{"formula": "hydroxyl-terminated wurtzite ZnO(0001) with bridging OH at a surface density of 5.6 nm⁻²", "case": "surface O atom (bonded to Zn, and to Si of the adsorbate; 0.1 Å above the adsorbate-free surface's top heavy atom) beside the adsorbed product of the step O-H* + SiH(NMe2)3 → O-SiH(NMe2)2* + HNMe2, at a coverage of 0.92/nm²", "xc": "r²SCAN+rVV10", "remark": "the slab has an unscreened polarization field; the product may have lower forms", "O–Zn bond length [Å]": 2.05, "O–Si bond length to the adsorbate [Å]": 1.60}